Computed values

r²SCAN+SOC run on (001) PtAg8 surface in I4/mmm, no. 139, t_film = 4.0 Å (remark: doubtful) finished: electron work function = 4.56 eV
HISS+SOC run on Ru2ZnAl3 in P4/mmm, (101) surface, 11.7 Å film finished: electron work function = 3.77 eV
r²SCAN+SOC run on (110) AuInSb surface in F-43m, no. 216, t_film = 7.1 Å finished: electron work function = 4.55 eV
DFT-PBEsol run on WCr2, (10-10) film, about 8 Å thick, with Mo for the outermost Cr finished: electron work function = 4.49 eV
DFT (r2SCAN) run on MgAg3In3, thin film exposing the (0001) face, ~11 Å thick, indexed on the ordered crystal's axes finished: electron work function = 4.21 eV
HISS run on NbMoS2Se2 in C2/m, sheet, 2 layers finished: electron work function = 6.18 eV
AM05 run on CoGaGe, thin film exposing the (110) face, film thickness ~10 Å, plane indexed on the ordered lattice, Ni replacing the outermost Co atoms finished: electron work function = 4.47 eV
DFT (r2SCAN) run on AgCu2Sn4, thin film exposing the (10-11) face, ~7 Å thick, indexed on the ordered crystal's axes finished: electron work function = 4.29 eV
DFT (LDA) run on Fe4Zn3, thin film exposing the (001) face, approximately 10 Å thick, {100} in cubic notation finished: electron work function = 4.10 eV
DFT (r2SCAN) run on (101) Nb4Sn3 surface in I4/mmm, no. 139, t_film = 10.6 Å finished: electron work function = 3.67 eV
DFT (r2SCAN) run on YPt2Cu in I4/mmm, (100) surface, 10.2 Å film finished: electron work function = 3.73 eV
DFT-PBEsol run on LaBiTe in Pnma, (100) surface, 8.0 Å film finished: electron work function = 4.36 eV
DFT (r2SCAN) run on (100) Co2PdSi2 surface in P4/mbm, no. 127, t_film = 6.6 Å finished: electron work function = 4.91 eV
r²SCAN+D3(BJ) run on (100) CaLa2As2 surface in P4/mbm, no. 127, t_film = 12.0 Å finished: electron work function = 3.13 eV
DFT (r2SCAN) run on (100) TiNi2Si2 surface in P4/nmm, no. 129, t_film = 5.4 Å finished: electron work function = 4.36 eV
optB88-vdW run on (10-10) Hf3IrAl3Si2 surface in P-62m, no. 189, t_film = 5.7 Å finished: electron work function = 3.82 eV
DFT-PBEsol run on Mg4CuIn in C2/c, (001) surface, 9.9 Å film finished: electron work function = 3.61 eV
rev-vdW-DF2 run on TiZn3, thin film exposing the (0001) face, thickness: approx. 8 Å finished: electron work function = 4.20 eV
r²SCAN+SOC run on (11-20) AlNbC2 surface in R-3m, no. 166, t_film = 9.3 Å finished: electron work function = 4.32 eV
DFT-PBEsol run on (11-20) Co3AgCu2 surface in P3m1, no. 156, t_film = 7.7 Å finished: electron work function = 4.39 eV
DFT-PBEsol run on sodium ozonide (NaO3) in Imm2, no. 44, (010)-oriented surface, t_film = 13.5 Å finished: electron work function = 5.38 eV
BEEF-vdW run on HfTiV2Se8, neutral Hf antisite on the vanadium site in a sheet, cell size N_atoms = 36 (remark: doubtful) finished: electron work function = 5.52 eV
hybrid DFT (HSE06) run on (11-20) Mo4C3 surface in R3m, no. 160, t_film = 4.5 Å finished: electron work function = 4.12 eV
DFT (LDA) run on (100) RuIr4 surface in I4/m, no. 87, t_film = 15.1 Å finished: electron work function = 5.43 eV
DFT (LDA) run on BaZn2AlGe in I4mm, (100) surface, 6.7 Å film finished: electron work function = 3.15 eV
MS-PBEl run on AlB2, (11-20) film, about 8 Å thick, with Zr for the outermost Al finished: electron work function = 3.66 eV
hybrid DFT (HSE06) run on Sr4RhAg, thin film exposing the (010) face, ~14 Å thick, indexed on the ordered crystal's axes finished: electron work function = 2.63 eV
PBEsol+SOC run on (110) GdPtSi surface in I41md, no. 109, t_film = 4.3 Å finished: electron work function = 3.51 eV
DFT-PBEsol run on MgYPt2, thin film exposing the (110) face, thickness ~7 Å, Al replacing the outermost Mg atoms (remark: doubtful) finished: electron work function = 3.77 eV
HSEsol run on (100) Ag3Zn4Al4 surface in P-1, no. 2, t_film = 4.7 Å finished: electron work function = 4.33 eV
DFT (r2SCAN) run on PtSnNb2S8, neutral Pt antisite on the Nb site (site 2 of 2) in a sheet, cell size N_atoms = 36 finished: electron work function = 5.84 eV
rev-vdW-DF2 run on (11-20) BaPdAgZn surface in R3m, no. 160, t_film = 4.5 Å finished: electron work function = 3.53 eV